When a (010)-oriented surface of CuNiZr2 (P21/m, #11) (4.1 Å thick film) is calculated with DFT (r2SCAN), the mean NN distance is 2.493 angstrom, the geometric slab thickness excluding atomic radii is 2.144 angstrom and the minimum atomic pair distance r_min is 2.450 angstrom. We ran DFT-PBEsol on the (101) surface of AmOCl (P4/nmm) (6.8 Å film) and found that its mean NN distance is 2.403 angstrom, its geometric slab thickness excluding atomic radii is 5.655 angstrom and its minimum atomic pair distance r_min is 2.106 angstrom. We ran hybrid DFT (HSE06) on a (110)-oriented surface of FrAt (Pm-3m, #221) (16.5 Å thick film) and found that its mean NN distance is 4.119 angstrom, its geometric slab thickness excluding atomic radii is 13.56 angstrom and its minimum atomic pair distance r_min is 4.086 angstrom. When the (110) surface of MgTb (Pm-3m) (8.0 Å film) is calculated with DFT-PBEsol, the mean NN distance is 3.227 angstrom, the geometric slab thickness excluding atomic radii is 5.319 angstrom and the minimum atomic pair distance r_min is 3.197 angstrom. We ran DFT (r2SCAN) on a (11-20)-oriented surface of Ta4C2SbAs (P-6m2, #187) (6.6 Å thick film) and found that its mean NN distance is 2.280 angstrom, its geometric slab thickness excluding atomic radii is 5.905 angstrom and its minimum atomic pair distance r_min is 2.109 angstrom. We ran DFT (r2SCAN) on a (110)-oriented surface of PtRh4 (I4/m, #87) (8.5 Å thick film) and found that its mean NN distance is 2.630 angstrom, its geometric slab thickness excluding atomic radii is 7.448 angstrom and its minimum atomic pair distance r_min is 2.606 angstrom. We ran DFT-PBEsol on a (001) film of CaIn2Ir4Ge4 (about 13 Å thick (on the ordered crystal's own axes), with Sn for the outermost Ge) and found that its mean NN distance is 2.533 angstrom, its thickness d from the bottommost to the topmost atom is 12.90 angstrom and its nearest-neighbor distance between a substituted site and the rest of the film is 2.699 angstrom. When the (010) surface of Mn6Co5Ge (Cmmm) (6.0 Å film) is calculated with DFT-PBEsol, the mean NN distance is 2.396 angstrom, the geometric slab thickness excluding atomic radii is 4.165 angstrom and the minimum atomic pair distance r_min is 2.324 angstrom.